Computed values

Calculations on a gold substitutional on silicon (Au_Si) in 3C-silicon carbide (3C polytype, charge +1, spin 1, about C1 symmetry, nucleus: Si with 4 C at 1.87 to 1.88 Å, 1.87 Å from the atom with the most spin) with r2SCAN on HSE06 geometries (remark: the ground state is unsure) yield a site spin magnetisation (Voronoi-cell integration) of 0.007 electrons.
With PBEsol on HSE06 geometries, we obtain for interstitial iridium (Ir_i) in monoclinic hafnium oxide (charge 0, spin 1/2, about C1 symmetry, nucleus: Hf with 7 O at 2.11 to 2.25 Å and 1 Ir at 2.51 Å, 2.51 Å from the atom with the most spin) (remark: this charge is never the stable one) a site spin magnetisation (Voronoi-cell integration) of -0.004 electrons.
With r2SCAN on HSE06 geometries, we obtain for interstitial magnesium (Mg_i) in silicon (charge +1, spin 1/2, about Td symmetry, nucleus: Si with 4 Si at 2.36 Å, 4.73 Å from the atom with the most spin, mean of 4 alike) (remark: probably depends on the cell's size; sensitive to the k-mesh) a site spin magnetisation (Voronoi-cell integration) of 0.005 electrons.
Calculations on a manganese substitutional on tin (Mn_Sn) in rutile tin dioxide (charge +1, spin 2, about C2v symmetry, nucleus: Sn with 6 O at 2.02 to 2.25 Å, 3.94 Å from the atom with the most spin, mean of 2 alike) with PBEsol on HSE06 geometries yield a site spin magnetisation (Voronoi-cell integration) of -0.004 electrons.
Calculations on Al on Zr's site next to Cl on O's site in monoclinic ZrO2 [P21/c] (charge -1, spin 1/2, on the O site with 3 Zr at a mean 2.09 Å, about C1 symmetry, nucleus: Al with 5 O at 1.82 to 2.03 Å and 1 Cl at 2.33 Å, part of the defect, 4.64 Å from the atom with the most spin) with r2SCAN on HSE06 geometries yield a site spin magnetisation (Voronoi-cell integration) of 0.000 electrons.
Calculations on Sc on Hf's site next to interstitial H in HfZrO4 [Pc] (polar orthorhombic phase, Hf and Zr in alternate (001) planes, charge -1, spin 1/2, about C1 symmetry, nucleus: Hf with 7 O at 2.04 to 2.28 Å and 1 H at 2.42 Å, 3.36 Å from the atom with the most spin) with DD-PBE0 on HSE06 geometries (remark: this charge is never the stable one) yield a site spin magnetisation (Voronoi-cell integration) of 0.043 electrons.